Simulation summary

According to SCAN+rVV10, Br at the Te position (next to 3 Au, 1 Sb and 2 Sn) in AuSnSbTe$_{3}$ [P2$_{1}$/m, no. 11] (1 out of 12) (remark: doubtful: it includes the strain energy of another functional's geometry) has a ΔE$_{sub}$ of -0.9 eV. At the AM05 level, Mg$_{2}$AgInS$_{4}$ [Fmm2, no. 42] shows a cell volume per atom of 24 Å^3/atom. At the PET-OMat-S (machine-learned potential) level, Br at the Se position (site 1 of 3) in TaW$_{3}$S$_{2}$Se$_{6}$ [Pmm2, no. 25] (1 out of 12) (remark: doubtful: it includes the strain energy of another functional's geometry) shows a ΔE$_{sub}$ of 1.0 eV. At the HSE06 level, the neutral Sc vacancy in Na$_{2}$LiScCl$_{6}$ [R3, no. 146] (40-atom supercell) shows a calculated widest gap in the density of states around E$_{F}$ of 2.681 eV, a calculated HOMO-LUMO energy gap ΔE$_{HL}$ of 2.425 eV, a net spin magnetic moment per cell of 3 μ_B and a largest local magnetic moment (spin contribution) of 0.492 μ_B. According to PBEsol, ScIn2AlN4 [Pm] has a θ$_{D}$^el of 458.0 K. According to MACE-MPA-0 (machine-learned potential), Mo$_{4}$Cr$_{2}$S$_{4}$AsSe$_{7}$ [Pm, no. 6] (near configuration) (remark: doubtful: it includes the strain energy of another functional's geometry) has an E$_{int}$ of the pair (< 0 for attraction) of -0.352 eV. According to PBEsol, K$_{2}$LiRhF$_{6}$ [Fm-3m, no. 225] (remark: doubtful) has a harmonic mean of the directional hole effective masses of 4.883 m0. According to PBEsol, a (010) slab of Hf$_{3}$Pd$_{2}$NiGaAl$_{2}$ [Amm2, no. 38] (thickness t = 12.2 Å) has a N(E) within ~0.2 eV of E$_{F}$ of 0.622 states/eV per atom. At the r2SCAN level, Hg at the Zn position in Zr$_{3}$Pt$_{2}$PdZn$_{3}$ [P31m, no. 157] (1 out of 9) shows a ΔE$_{sub}$ of 0.5 eV. At the r2SCAN level, Ta at the Hf position in HfRhPtAl [I-4m2, no. 119] (1 out of 8) shows a unit-cell parameter a of 4.113 Å, a c lattice constant of 7.412 Å, an average distance from the dopant site to its 12 nearest neighbors of 2.784 Å and a relative change in mean atomic volume of -0.438 %. At the PBEsol level, a (10-10) slab of CaCdPb [P-62m, no. 189] (thickness t = 13.3 Å) shows a surface formation energy of 0.8 J/m2. According to HSE06, a neutral O vacancy (4-fold site) in Cs2U2O7 [C2/m] (33-atom cell, from the pure elements) (remark: doubtful: it includes the strain energy of another functional's geometry) has a ΔE$_{f}$ of 4.1 eV. According to r2SCAN, In3NPSb [Cm] has a N(E) within ~0.4 eV of E$_{F}$ of 0.120 states/eV per atom. At the PET-OMAD-S+D3(BJ) (machine-learned potential) level, CdHg$_{2}$Se$_{3}$ [Cmc2$_{1}$, no. 36] shows an arithmetic mean of the Voigt and Reuss shear moduli of 11.28 GPa, an E$_{VRH}$ of 31.70 GPa, a maximum zone-centre vibrational frequency of the computational cell of 198.6 1/cm, a CdSe–HgSe mixing energy (P63mc endmembers as reference) of 3.961 meV per atom, an isotropic Poisson ratio (VRH) of 0.405 and a longitudinal wave velocity of the polycrystalline aggregate of 3.067 km/s. According to HSE06, BaAuZn$_{2}$Ga [I4mm, no. 107] has a N(E) within ~0.4 eV of E$_{F}$ of 0.410 states/eV per atom. According to PBEsol+DMFT, C at the N position in LaNiSiN [P4/nmm, no. 129] (1 out of 8) has a largest paramagnetic-state d-shell local moment at long times of 0.066 μ_B and a maximum short-time (τ = 0) d-shell moment of 0.991 μ_B. At the PBEsol level, a neutral O interstitial defect in EuFe$_{4}$Al$_{8}$ [I4/mmm, no. 139] (26-atom supercell, referenced to the pure elements) (remark: doubtful: a label or description may not fit the structure that was computed) shows a ΔE$_{f}$ of -2.1 eV. According to PBEsol, Mg4S3Te [P-4m2] has a calculated bandgap of 1.6 eV. According to r2SCAN+rVV10+SOC, Zr$_{2}$TiS$_{3}$Se$_{3}$ [Cm, no. 8] (remark: doubtful: it includes the strain energy of another functional's geometry) has a ΔH$_{f}$ of -1.6 eV per atom. At the HSE06 level, a (101) slab of Ta$_{5}$W$_{4}$Al [P4/mmm, no. 123] (thickness t = 9.6 Å) shows a calculated bandgap of 0.0 eV. According to BEEF-vdW, TiPd$_{6}$Ni [P4/mmm, no. 123] has a N(E) within ~0.4 eV of E$_{F}$ of 1.280 states/eV per atom. According to r2SCAN, BeZnTe$_{2}$ [P-4m2, no. 115] has a unit-cell parameter a of 4.152 Å and a c lattice constant of 5.924 Å. At the HSE06 level, BaGa$_{4}$O$_{7}$ [P6$_{3}$/m, no. 176] shows a ΔH$_{f}$ of -2.2 eV per atom. At the rVV10 level, a two-dimensional (2D) nanosheet of cobalt trichloride (CoCl$_{3}$) [C2/m, no. 12] (3-layer-thick film) (remark: doubtful) shows a harmonic mean of the directional hole effective masses of 2.597 m0. When Al0.2Ga0.8As (alloy, F-43m) is measured, the band gap is 1.7 eV (film, host layers of quantum well solar cell). According to r2SCAN, the (100) surface of Ga4AlAs5 [Imm2] (4.0 Å film) has a calculated bandgap of 2.0 eV. According to PBEsol, CoNi$_{3}$Si$_{8}$ [Fmmm, no. 69] has a N(E) within ~0.4 eV of E$_{F}$ of 0.191 states/eV per atom. According to SOGGA, Zn at the Al position (next to 6 Al and 8 Cu) in CoCu$_{3}$Al$_{4}$ [P4/mmm, no. 123] (1 out of 16) has a N(E) within ~0.4 eV of E$_{F}$ of 0.295 states/eV per atom, a DOS spin polarization near E$_{F}$ of -7.54 %, a net spin magnetic moment per cell of 1.925 μ_B and a largest local magnetic moment (spin contribution) of 0.517 μ_B. At the MS-PBEl level, cubic titanium trialuminide shows a N(E) within ~0.4 eV of E$_{F}$ of 0.523 states/eV per atom. At the SG4 level, Pt at the Zn position (6-fold site) in Hf$_{3}$Zn$_{3}$N [Fd-3m, no. 227] (1 out of 12) (remark: doubtful: it includes the strain energy of another functional's geometry) shows a ΔE$_{sub}$ of -1.6 eV. According to r2SCAN, a (010) slab of CaIr$_{2}$B$_{2}$ [Fddd, no. 70] (thickness t = 9.2 Å) has a vacuum work function of 4.5 eV. At the r2SCAN level, Fe$_{11}$RuSi$_{2}$ [Cm, no. 8] (near configuration) shows a minimum Ru–Ru separation of 2.588 Å. According to r2SCAN+D3(BJ), Sc4Au2HgAl [C2/m] has a N(E) within ~0.4 eV of E$_{F}$ of 0.686 states/eV per atom.